* CoCu2Al4 (11-20) surface in R-3m, 6.9 Å thick: DFT-LDA density of states within about 0.2 eV of the Fermi energy 0.673 states/eV per atom, max. atomic spin moment ms 0.007 μ_B
* In2GaAs2Sb (10-10) surface in P-3m1, 3.4 Å thick: GGA-PBEsol density of states within about 0.2 eV of the Fermi energy 0.681 states/eV per atom
* SrRu2SiP (100) surface in I4mm, 6.2 Å thick: r²SCAN density of states within about 0.2 eV of the Fermi energy 0.665 states/eV per atom
* Pd4Cu5 in I4/mmm, (110) surface, 11.3 Å film: r2SCAN+D3(BJ) density of states within about 0.2 eV of the Fermi energy 0.525 states/eV per atom
* Ni3Sn4 (10-11) surface in R-3m, 10.5 Å thick: DFT-LDA density of states within about 0.2 eV of the Fermi energy 0.557 states/eV per atom
* YPt5Al2 (100) surface in I4/mmm, 10.2 Å thick: r²SCAN density of states within about 0.2 eV of the Fermi energy 0.381 states/eV per atom
* LaCuIn2 (100) surface in Cmcm, 9.0 Å thick: GGA-PBEsol density of states within about 0.2 eV of the Fermi energy 0.712 states/eV per atom
* WSiC2 (11-20) surface in R3m, 4.6 Å thick: DFT-LDA density of states within about 0.2 eV of the Fermi energy 0.452 states/eV per atom
* PdNi3 in P4/mmm: BLYP+SOC density of states within about 0.2 eV of the Fermi energy 1.512 states/eV per atom, max. atomic spin moment ms 0.661 μ_B, maximum absolute local orbital moment 0.051 μ_B
* Ru2NiGeSi2 (110) surface in P4/mmm, 6.3 Å thick: vdW-DF2 density of states within about 0.2 eV of the Fermi energy 0.485 states/eV per atom
* Ta3WMn2, (101) film, parent-cubic {310} orientation, thickness of about 12 Å, with replacement of the outermost manganese by cobalt: r²SCAN (remark: doubtful: a missing or small moment may come from starting with too little spin, or none) density of states within about 0.2 eV of the Fermi energy 0.731 states/eV per atom
* MgSc2N (10-10) surface in P63/mmc, 11.1 Å thick: HSE density of states within about 0.2 eV of the Fermi energy 0.571 states/eV per atom
* Sc3Te2S2 in C2/m: r2SCAN+SOC density of states within about 0.2 eV of the Fermi energy 0.307 states/eV per atom
* Mn2Pt5Zn, (100) film, parent-cubic {110} orientation, thickness of about 8 Å, with replacement of the outermost manganese by chromium: BEEF-vdW density of states within about 0.2 eV of the Fermi energy 0.899 states/eV per atom, DOS spin polarization near EF 41.90 %, max. atomic spin moment ms 3.796 μ_B
* TaIr5 (010) surface in Cmmm, 11.6 Å thick: vdW-DF2 density of states within about 0.2 eV of the Fermi energy 1.038 states/eV per atom
* TiPt2 (010) surface in Immm, 7.5 Å thick: DFT-LDA density of states within about 0.2 eV of the Fermi energy 1.123 states/eV per atom
* ScPtAl (001) surface in Pnma, 11.3 Å thick: r²SCAN density of states within about 0.2 eV of the Fermi energy 0.584 states/eV per atom
* Hf2Zn2Ga in Cmmm: rev-vdW-DF2 density of states within about 0.2 eV of the Fermi energy 0.456 states/eV per atom
* RhAgTe4 (100) surface in P2/m, 10.2 Å thick: r²SCAN density of states within about 0.2 eV of the Fermi energy 0.506 states/eV per atom
* Ti5WZn2 in I4/mmm: HSE density of states within about 0.2 eV of the Fermi energy 0.775 states/eV per atom
* HfNiSi3 (100) surface in Cmmm, 3.9 Å thick: GGA-PBEsol density of states within about 0.2 eV of the Fermi energy 0.455 states/eV per atom
* Sc4S (10-11) surface in R-3m, 11.7 Å thick: HSE12s density of states within about 0.2 eV of the Fermi energy 0.698 states/eV per atom
* Ca2Cu2Ga, (100) film, roughly 8 angstroms thick: HISS density of states within about 0.2 eV of the Fermi energy 0.287 states/eV per atom
* Ba2Y2Bi2S in I4/mmm, (100) surface, 7.7 Å film: r²SCAN density of states within about 0.2 eV of the Fermi energy 0.666 states/eV per atom